Computed values

amorphous In-Ga-Zn oxide (In:Ga:Zn = 2:1:3), Zn atom (bonded to 4 O; 3.12 Å from the defect) at an O vacancy holding one H (charge -1; as H on metal; the missing O was bonded to 3 In and 1 Zn; nearest metals In at 2.0 Å, In at 2.1 Å, Zn at 2.4 Å, Zn at 3.2 Å and Zn at 3.2 Å) / r²SCAN (remark: such values missed their lab check; a learned potential made the glass; it may ionize in a larger cell; metals trap two of the electrons, and in HSE06 such forms are almost never as stable as charge +1; includes a lasting rearrangement of the glass) / ⁶⁷Zn NMR quadrupolar coupling parameter C_Q 13.2 MHz / asymmetry parameter η of the electric field gradient tensor 0.86
AlN(10-10) with all Al on-top sites singly occupied by OH and all N on-top sites by H, band of the N-H stretch of weakly hydrogen-bonded NH bonded to three Al (2 modes per cell) at the reacting site before the step O-H* + MoO2Cl2 → O-MoO2Cl* + HCl, A_cell = 0.9 nm² / r2SCAN+rVV10 / intensity-weighted mean harmonic frequency 3336 1/cm / vibrational wavenumber in the harmonic approximation with hydrogen exchanged for deuterium 2436 1/cm
beta-Ga2O3 (space group C2/m), F on O's site next to a vacancy of Ga, on the Ga site with 4 O neighbours at a mean 1.84 Å and the O site with 3 Ga neighbours at a mean 1.91 Å, net spin 1 μB at charge -1 and 0 μB at charge -2, in a metastable form at charge -1 / DD-r2SCAN (remark: the host also self-traps holes; such barriers missed their lab check, and real ones can be far lower) / Eb (Marcus), hole capture, q = -2 0.16 eV
amorphous In-Ga-Zn-O (In:Ga:Zn = 3:1:2), O atom (neighbours In at 2.08 Å (which has 5 O), In at 2.11 Å (4 O), In at 2.15 Å (5 O); 2.4 Å from the defect) at an O vacancy (charge 0; the missing O was bonded to 4 In; nearest metals In at 1.7 Å, In at 2.1 Å, In at 2.2 Å, In at 2.4 Å and Ga at 3.4 Å), 1 eV broadening, energies calibrated against the measured ZnO peak / r2SCAN with half a core hole (remark: such values missed their lab check; a learned potential made the glass; includes a lasting rearrangement of the glass) / O K-edge XANES onset energy at σ = 0.25 Mb 530.35 eV / O K-edge absorption centroid position in the 528–548 eV window 538.14 eV / energy position of peak 1 of 4 in the O K-edge X-ray absorption near-edge structure 533.0 eV / O K-edge absorption peak energy (2nd of 4 peaks) 534.2 eV / oxygen K-edge NEXAFS peak position (3rd peak out of 4) 538.8 eV / 4th peak energy in O K-XANES (of 4 peaks) 544.0 eV
bare NiAl(110), ordered monolayer of the thiol C6H5F9S (R-SH → RS* + ½ H2, R = 1H,1H,2H,2H-perfluorohexyl) / r2SCAN+rVV10 on rev-vdW-DF2 geometries (remark: this kind of calculation missed its lab check) / most stable coverage by energy per molecule (among 2.47, 2.89 and 3.46) 3.46 molecules/nm²
clean GaP(001)-2×4 with mixed dimers, reaction Zn(C2H5)2(g) → ZnC2H5* + C2H5* (dissociative adsorption; ZnC2H5 goes to the P atom and C2H5 to the Ga atom) at the two atoms of one dimer (bare Ga and bare P), 2.36 nm² cell / HSE06-D3(BJ)//r2SCAN+rVV10 (remark: not checked against measurements) / binding energy of the reactant to the surface (negative if bound) -0.88 eV / E(product) − E(separated reactants) -1.75 eV
OH/H-terminated Ge(100)-(2×1) (one of each per dimer, all OH on one side of the row), etch step (*Ge)2(*GeH)Ge(OH) + HF(g) + HF(g) → (*Ge)2(*GeH)GeF + HF(g) + H2O(g) (HF replacing OH, with a second HF as the proton's relay), at the Ge whose 1.80 Å bond ruptures, initially bound to O at 1.80 Å and to Ge at 2.44, 2.45 and 2.52 Å, lateral cell area 1.28 nm² / r2SCAN+rVV10 / length of the newly formed Ge–F bond in the product 1.77 Å
SiH3SiHSiH3 on Ni/Si-terminated NiSi(111) with preadsorbed acac (1.9 nm⁻²), 1.54 nm² cell, acac: acetylacetonate / rev-vdW-DF2 / shortest bond between an Si atom of the adsorbate and an Si atom of the surface 2.33 Å / minimum adsorbate–surface Si–Ni distance 2.60 Å / minimum adsorbate–surface H–Ni distance 1.70 Å / longest Si–H bond in the adsorbed species 1.60 Å / internal Si-Si bond length of the adsorbate 2.36 Å
Mo diffusion along the (11-22)[1-100] symmetric tilt grain boundary in hcp Ru / r²SCAN (remark: this method missed its lab check) / migration energy of the Mo–vacancy pair on Ru sites along [1-100] 2.05 eV / migration energy of the Mo–vacancy pair on Ru sites along [11-2-3] 1.38 eV
nitrogen-substituted HfO2 in the antipolar orthorhombic Pbca structure (3.12% of anion sites substituted, compensating vacancies on 1.56% of oxygen sites), lattice-matched to the (001) plane of the polar phase at -2% biaxial strain, in its own lowest-energy orientation, Hf32O61N2 supercell / GGA-PBEsol (remark: not checked against measurements) / ΔE vs. polar Pca21 film -45.4 meV per formula unit
IrCl(CO)3 adsorbed on Si-terminated IrSi(011) (axes b < a < c) precovered with 3.8 N(CH3)2 per nm², 1.57 nm² cell / rev-vdW-DF2 (remark: it may split as it lands) / longest C–O bond in the adsorbed species 1.30 Å / d(Ir–Cl) in the adsorbate 2.63 Å
the gas-phase abstraction Sn(CH3)4 + Cl → Sn(CH2)(CH3)3 + HCl / ωB97M-V//ωB97X-D3(BJ) (remark: this method missed its lab check on activation energies; the saddle lies below the separated products) / enthalpic barrier at 298 K from infinitely separated reactants along the doublet reaction path -15.2 kJ/mol